Calculations on orthorhombic Sc₄S₃ (Cmmm) with r2SCAN meta-GGA yield a London magnetic penetration depth of the defect-free crystal (r2SCAN plus any SOC correction) of 79 nm, a r2SCAN superconducting coherence length in the clean limit, including any spin-orbit correction of 2585 nm, a r2SCAN λ⟨ω²⟩ with spin-orbit correction where applied of 220 meV² and an electron-phonon-coupling-weighted log-average phonon energy of 20.9 meV.
With r2SCAN meta-GGA, we obtain for orthorhombic Ti₄SiN₂ (Cmcm) a London magnetic penetration depth of the defect-free crystal (r2SCAN plus any SOC correction) of 77 nm, a r2SCAN superconducting coherence length in the clean limit, including any spin-orbit correction of 471 nm, a r2SCAN λ⟨ω²⟩ with spin-orbit correction where applied of 601 meV² and a logarithmic average phonon frequency ω_log in r2SCAN, including any spin-orbit correction of 31.2 meV.
With r2SCAN meta-GGA, we obtain for cubic molybdenum (Im3̄m) a London magnetic penetration depth of the defect-free crystal (r2SCAN plus any SOC correction) of 27 nm, a r2SCAN superconducting coherence length in the clean limit, including any spin-orbit correction of 1273 nm, a r2SCAN λ⟨ω²⟩ with spin-orbit correction where applied of 245 meV² and a logarithmic average phonon frequency ω_log in r2SCAN, including any spin-orbit correction of 22.8 meV.
With r2SCAN meta-GGA, we obtain for orthorhombic Nb₃C (Pmmn) a London magnetic penetration depth of the defect-free crystal (r2SCAN plus any SOC correction) of 59 nm, a r2SCAN superconducting coherence length in the clean limit, including any spin-orbit correction of 2728 nm, a product λ⟨ω²⟩ of EPC constant and mean square phonon frequency of 337 meV² and a logarithmic average phonon frequency ω_log in r2SCAN, including any spin-orbit correction of 21.4 meV.